DFT results

La₂STe₂ (Cmc2₁, #36), (010) slab, t_film = 8.8 Å | DFT-HSE06 | electron affinity (EA): 2.36 eV
BaCaSb (P4/nmm), (100) surface, 12.3 Å film | DFT (LDA) (remark: doubtful: it includes the strain energy of another functional's geometry) | surface energy σ: 0.59 J/m²
Re2SSeTe2 (P-1), sheet, 3 layers | rVV10 | electron affinity (EA): 4.24 eV
Sr₈Bi₃SbO₂ (Amm2, #38) | MACE-MPA-0 (machine-learned potential) | polycrystalline shear modulus in the Voigt-Reuss-Hill approximation: 25.37 GPa | aggregate Young's modulus Y (VRH): 62.79 GPa | ω_max(Γ) of the simulation cell: 338.3 cm⁻¹ | formation energy referenced to the I4/mmm phases of Sr₄Bi₂O and Sr₄Sb₂O: 2.680 meV atom⁻¹ | νH: 0.238 | polycrystalline longitudinal sound velocity: 3.651 km/s